Computed values

- C6H12N2O6P2Zn2 (P21/c): r2SCAN+rVV10 C 2p PDOS per atom integrated over occupied states 3.0, mean energy of the filled carbon 2p states measured from the valence band edge -4.64 eV, P 3p PDOS per atom integrated over occupied states 1.3, mean energy of the filled phosphorus 3p states measured from the valence band edge -4.99 eV, O 2p PDOS per atom integrated over occupied states 5.1, mean energy of the filled oxygen 2p states measured from the valence band edge -2.59 eV
- tetragonal Ga3 Rh4 Si1 (I4/mmm): r2SCAN Rh 4d PDOS per atom integrated over occupied states 8.4, centre of gravity of the occupied Rh 4d states with respect to the Fermi energy -3.25 eV, Ga 4s PDOS per atom integrated over occupied states 1.0, centre of gravity of the occupied Ga 4s states with respect to the Fermi energy -8.19 eV, Ga 4p PDOS per atom integrated over occupied states 2.1, centre of gravity of the occupied Ga 4p states with respect to the Fermi energy -4.91 eV